Calculated properties

According to ωB97M-V//ωB97X-D3(BJ), the gas-phase dissociation InMe(OtBu)⁻ → In(OtBu)⁻ + CH3 (remark: not checked against measurements) has a dissociation energy at 0 K of 2.31 eV.

According to optB88-vdW//rev-vdW-DF2, Mo(321) slab with a (CH₃)₃CN adsorbate layer (in-plane cell area 1.11 nm²) (remark: not checked against measurements) has a mean formation energy per adsorbate (0.9 per nm², against CH4(g), NH3(g) and H2(g)) of 0.74 eV, a mean formation energy per adsorbate (1.8 per nm², against CH4(g), NH3(g) and H2(g)) of 0.71 eV, a mean formation energy per adsorbate (2.7 per nm², against CH4(g), NH3(g) and H2(g)) of 0.73 eV, a mean formation energy per adsorbate (3.6 per nm², against CH4(g), NH3(g) and H2(g)) of 0.84 eV and a mean formation energy per adsorbate (4.5 per nm², against CH4(g), NH3(g) and H2(g)) of 1.42 eV.

At the r2SCAN level, an In atom (bonded to 5 O; 3.84 Å from the defect) at an O vacancy (charge +2; the missing O was bonded to 3 In; nearest metals In at 2.0 Å, In at 2.3 Å, In at 2.7 Å, In at 3.2 Å and In at 3.3 Å) in a-In-Zn-O (cation ratio In:Zn = 5:1) (remark: not checked against measurements; a learned potential made the glass; without the cell's charged background, about 0.2 eV higher per unit of positive charge; with the core hole its sign may differ) shows an initial-state In 1s binding-energy shift (relative to its element's mean in the defect-free film) of 0.37 eV and an initial-state In 1s binding-energy shift (relative to the same atom without the defect) of 0.16 eV.

According to HSE06, Kᵢ in quartz (SiO₂) [#154] (most stable geometry for each charge state) (remark: a doubtful state; depends on the cell's size; not checked against measurements) has a pressure coefficient of the transition level's height above the valence band (+1/-1) of 88 meV/GPa and a pressure coefficient of the transition level's depth below the conduction band (+1/-1) of 17 meV/GPa.